| Formula | Case | Method | Remark | log10(k/s⁻¹) from the adsorbed state at 400 °C |
|---|---|---|---|---|
| a-SiO₂ with a surface OH coverage of 4.1 per nm² | reaction O-H* + MoCl5 → O-MoCl4* + HCl at a full inhibitor layer of methanesulfonic acid (bound by MeSO3H + OH* → CH3SO3* + H2O; 3.4 per nm²), 1.45 nm² cell, gas at 10 Pa | transition-state theory on rev-vdW-DF2//r²SCAN+rVV10 | not checked against measurements; a higher saddle may lie on the way; one patch of a glass that a learned potential made; the slab has a lower form; with estimated vibrations | -6.9 |